{"formula": "Zn-substituted wurtzite BeO (50% cation-site substitution)", "case": "unstressed single-domain crystal, disorder represented by a single Be24Zn24O48 quasirandom cell", "xc": "DFT-r2SCAN", "remark": "not checked against measurements", "elastic constant C11 [GPa]": 274, "elastic constant C12 [GPa]": 127, "elastic constant C13 [GPa]": 113, "elastic constant C33 [GPa]": 296, "elastic constant C44 [GPa]": 70}
{"formula": "polar orthorhombic ZrO2 doped with 3.12% Ca (cation-site basis) with both compensating (1.56%) and uncompensated (1.56%) vacancies on the O sites", "case": "fully relaxed (zero stress), one Zr31CaO62 SQS realization, single ferroelectric domain, Voigt axes 1 ∥ long lattice vector and 3 ∥ P counted from fluorite", "xc": "DFT (LDA)", "remark": "not checked against measurements", "elastic constant C11 [GPa]": 378, "elastic constant C22 [GPa]": 371, "elastic constant C33 [GPa]": 360, "elastic constant C23 [GPa]": 130, "elastic constant C13 [GPa]": 133, "elastic constant C12 [GPa]": 163}